According to ωB97M-V//r²SCAN+rVV10, TiCl4 adsorbed on aminated monoclinic HfO2(001), with 3.8 bridging NH2 and 3.8 bridging OH per nm² (coverage 0.95 per nm², intact) (remark: not checked against measurements; the surface is metastable, as it has a lower form) has an adsorption energy E_ads (negative = exothermic) of -2.04 eV. At the HSE06 level, an oxygen-site vacancy (VO) in hexagonal lanthanum sesquioxide (in its lowest form at each charge) (remark: the supercell may bias an open shell's anisotropy; not checked against measurements) shows a change in defect formation energy at -1.5% volumetric strain under hydrostatic deformation, charge state +1, Fermi level at the VBM of 49 meV, a change in defect formation energy at +1.5% volumetric strain under hydrostatic deformation, charge state +1, Fermi level at the VBM of -55 meV, an E_form(ε_biax = -2%) − E_form(ε_biax = 0), (001) plane, q = +1, E_F = E_V of 172 meV, an E_form(ε_biax = +2%) − E_form(ε_biax = 0), (001) plane, q = +1, E_F = E_V of -64 meV, a ΔE_f (q = +1, E_F = E_VBM) at -1% strain under uniaxial stress along [100] of 46 meV and a ΔE_f (q = +1, E_F = E_VBM) at +1% strain under uniaxial stress along [100] of 6 meV. At the rev-vdW-DF2//r²SCAN+rVV10 level, the etch step SF6(g) → 2 F (each on 1 Si) + SF4 (on 1 Ni), where the SF4 is held only through its F, with no bond from its S to the surface (SF6 breaking its S-F bond) on pristine NiSi(010) (Pnma, b < a, c) (1.13 nm² cell) (remark: not checked against measurements; the surface is metastable, as it has a lower form) shows an energy of adsorption before the reaction step (negative if bound) of -0.19 eV and a reaction energy with the separated reactants as the zero of energy of -5.04 eV. At the PW6B95-D3(BJ)//ωB97X-D3(BJ) level, the gas-phase conversion of CrO2Cl2 to CrO2(SiH3)Cl via silylation by Si2H6 with release of SiH3Cl (remark: not checked against measurements) shows an enthalpy of activation at 298 K (singlet pathway, from separated reactants) of 126.3 kJ mol⁻¹. At the r²SCAN+rVV10 level, the reaction [C4H9S]* + CoCp(CO)2 → C5H5* + [C4H9S]Co(CO)2 (CoCp(CO)2 = dicarbonyl(cyclopentadienyl)cobalt) at a full inhibitor layer of butanethiol (bound by BuSH → C4H9S* + ½ H2; 5.7 per nm²) on bare Ru(0001) (1.57 nm² cell) (remark: not checked against measurements; a higher saddle may lie on the way; an inhibitor lifts off the surface, over an unknown barrier; from a constrained structure, not a true saddle; includes a rearrangement of the surface; other bonds change too; the products lie above the transition state; the top may be a constrained point on the way into the layer) shows a ΔE‡ relative to the separated reactants of 1.98 eV. At the binary-encounter-Bethe (BEB) theory on Hartree-Fock orbitals with an ωB97M-V threshold level, gaseous AlH2(NMe2) (name: (dimethylamido)dihydridoaluminium) (remark: not checked against measurements) shows a total electron-impact ionization cross section at the peak of 11.6 Å² and an electron impact energy at maximum σ_ion of 70 eV. According to HSE06, interstitial H in 3C-SiC (F-43m) (charge -1) has a nearest-neighbor H–Si distance (4 Si atoms) of 1.81 Å, a longitudinal force constant Φ_L(H–Si) for the 4 Si atoms nearest to H of 0.1 eV/Å², a nearest-neighbor H–C distance (6 C atoms) of 2.22 Å and a longitudinal force constant Φ_L(H–C) for the 6 C atoms nearest to H of 3.3 eV/Å². According to transition-state theory on r²SCAN+rVV10, pyrrole adsorbed on methylated amorphous SiO2 (a model of SiOCH), with 2.8 Si-CH3 and 1.4 OH per nm² (1.45 nm² cell, gas at 10 Pa) (remark: not checked against measurements; one patch of a glass that a learned potential made; the slab may have a lower form) has a base-10 logarithm of the equilibrium fractional coverage of the intact adsorbate at 250 °C, without reactions of -6.1. According to r2SCAN, an O atom (neighbours Ga at 1.88 Å (which has 4 O), In at 2.30 Å (6 O), In at 2.36 Å (6 O), In at 2.54 Å (6 O); H at 2.13 Å; 2.13 Å from the defect) at interstitial H (charge 0; as H on metal; nearest metals Ga at 1.9 Å, In at 2.4 Å, In at 2.5 Å, In at 2.6 Å and Ga at 2.9 Å) in non-crystalline In–Ga–Zn oxide with [In]:[Ga]:[Zn] = 3:2:1 (remark: a learned potential made the glass; this form is never the stable one in HSE06) has an oxygen-17 isotropic hyperfine coupling (HFC) of -37.0 MHz, a ¹⁷O hyperfine coupling A_xx (smallest-magnitude principal value) of -6.0 MHz, an intermediate-magnitude ¹⁷O A-tensor principal component of -7.0 MHz and a ¹⁷O hyperfine tensor eigenvalue of greatest magnitude of -99.0 MHz. At the B2GP-PLYP-D3(BJ)//ωB97X-D3(BJ) level, the gas-phase ion-pair formation e⁻ + PtHMe3 → PtMe3⁺ + H⁻ + e⁻ (remark: not checked against measurements) shows a thermochemical threshold at 0 K of 8.21 eV. At the PBE0-D3(BJ)//ωB97X-D3(BJ) level, the gas-phase dissociation GeH(NMe2)2 → Ge(NMe2)2 + H (remark: not checked against measurements) shows a D_0 of 1.34 eV. At the HSE06 + transition-state theory with r²SCAN prefactors level, low-density a-InGaZnO4 (5.24 g/cm³) with interstitial H (168-atom sample no. 3) (remark: a learned potential made the glass; the activation energy is too high, to judge by measurements) shows a log10 D (cm²/s) at 100 °C, q = +1 of -18.3, a log10 D (cm²/s) at 200 °C, q = +1 of -15.0, a log10 D (cm²/s) at 300 °C, q = +1 of -12.8 and a log10 D (cm²/s) at 400 °C, q = +1 of -11.3. According to r²SCAN+rVV10, Li-Ti co-doped wurtzite AlN with 4.17% Li and 8.33% Ti on the cation sites (stress-free, one quasi-random Al42Ti4Li2N48 cell, lowest unconstrained path found for polarization reversal in 48 formula units) has a volume per cation at the transition state of 21.46 Å3, a c/a ratio at the transition state of 1.606 and a calculated band gap (at the transition state) of 2.5 eV. According to RPBE//rev-vdW-DF2, the reaction Al(CH3)ClF* → Al(CH3)F* + Cl* on Al-terminated RuAl(100) has an activation energy (E_a) relative to the adsorbed reactant state of 0.51 eV and an apparent activation energy relative to the gas-phase reactant of -1.05 eV. At the scalar-relativistic r²SCAN level, a free pair of neutral arsenic and indium atoms (lowest electronic state found, spin-unrestricted) shows a ⟨S²⟩ at 0.3 Å of 0.00, a ⟨S²⟩ at 0.35 Å of 2.00, a ⟨S²⟩ at 0.4 Å of 1.00, a ⟨S²⟩ at 0.45 Å of 2.01, a ⟨S²⟩ at 0.5 Å of 2.01 and a ⟨S²⟩ at 0.6 Å of 2.00. At the PBE0-D3(BJ)/SMD//B3LYP-D4 with 12 explicit outer waters level, [CrO2(OH)2] = [CrO3(OH)]⁻ + H⁺ in aqueous solution (remark: the same calculation in ωB97M-V/SMD missed its lab check; the method's mean absolute error on like measurements is 2.2 log units; a species often fell apart among outer waters) shows a pK_a at 25 °C of -3.6. According to r2SCAN, As on Ga's site next to interstitial H in zinc-blende GaAs (F-43m) (in its lowest form at each charge) has an Ω_rel for q = -1 with E_F at the valence-band maximum of 14.6 Å3, an Ω_rel for q = -1 with E_F at the conduction-band minimum of -3.2 Å3, a ∂E^f/∂ε_biax, (001) plane, tensile ε > 0, q = -1, E_F = VBM of -75 meV/%, a minimum ∂E_form/∂ε over orientations, uniaxial tension along [110] with lateral relaxation, charge state -1, Fermi level at E_v of -41 meV/% and an upper limit over orientations of the formation energy vs. tensile strain slope, uniaxial stress along [110], charge -1, Fermi energy at the valence band edge of -33 meV/%. At the rev-vdW-DF2//r²SCAN+rVV10 level, the etch step *MoF2 + *F → MoF3(g) (the Mo is an adatom, and takes F from the terrace) on Mo(110) with a terrace F coverage of 3.6 nm⁻² (1.12 nm² cell) (remark: not checked against measurements; a structure isn't fully relaxed; its electronic state is in doubt; the open-shell product is less sure) shows a desorption energy (E_des) of the gas-phase product of 4.10 eV. According to PBEsol, Y-doped wurtzite Al0.67Sc0.33N with Y on 8.33% of cation sites ((0001) film at +3% biaxial strain, one quasi-random Al28Sc16Y4N48 cell, single domain) (remark: not checked against measurements) has a piezoelectric tensor component e31 of -0.87 C/m2, a piezoelectric tensor component e15 of -0.10 C/m2 and an effective piezoelectric stress coefficient e31,f of a clamped film of -6.21 C/m2. At the r²SCAN+rVV10 level, Si(OEt)4 adsorbed on Si(100)-(2×1), with one Cl on each dimer atom (coverage 0.85 per nm², intact) shows a d_min(O_ads···Cl_surf), nonbonded of 3.13 Å. At the r2SCAN level, the full screw dislocation in BP (boron monophosphide) (#216) (Burgers vector 1/2⟨110⟩, line along ⟨110⟩, core structure: shuffle set, in the middle of a six-membered ring, dipole array with cores 16 Å apart) (remark: not checked against measurements) shows a θ_min (dislocation core) of 93 deg, a largest bond angle in the core of 127 deg, a lower bound of the signed atomic volume change (Voronoi, vs. bulk) at the core of -2.0 % and a most positive relative deviation of a core atom's Voronoi cell volume from its bulk value of 3.0 %. At the r²SCAN+rVV10//rev-vdW-DF2 level, the (100) facet of NbAl3 (niobium trialuminide) (#139) (axes: 3.8 × 3.8 × 8.6 Å) (remark: not checked against measurements) shows a workfunction of 4.5 eV. At the ωB97X-D3(BJ) level, gaseous CoOI2 (name: diiodooxocobalt) (remark: a ground state's spin is unsure) shows a Hirshfeld charge on Co of 0.35 e, a Hirshfeld charge on O of -0.29 e, a partial charge per I atom (Hirshfeld) of -0.03 e, a Hirshfeld spin population ρ_spin(Co) of 2.76, a Hirshfeld spin population ρ_spin(O) of 1.04 and an integrated spin density on each I atom (Hirshfeld partitioning) of 0.60. According to ωB97M-V//ωB97X-D3(BJ), the gas-phase dissociative ionization e⁻ + InMe2(NiPr2) → InMe(NiPr2)⁺ + CH3 + 2 e⁻ (remark: not checked against measurements) has a thermochemical threshold at 0 K of 8.28 eV.